Simulation summary

With MACE-MPA-0 (machine-learned potential), we obtain for potassium rubidium gold antimonide (K3RbAu2Sb2) (space group Pm, monoclinic) a cell volume per atom of 35.6 Å³/atom.